Calculated properties

formula, symmetry, theory, lowest optical-branch frequency at the BZ center (negative for an imaginary mode) [cm^-1], orientation-averaged phonon thermal conductivity at 300 K [W/(m K)], directionally averaged lattice thermal conductivity at 300 K without isotope scattering [W/(m K)]
cubic ZrPtPb, F4̄3m, PET-OMat-S (machine-learned potential), 136.6, 10.44, 10.54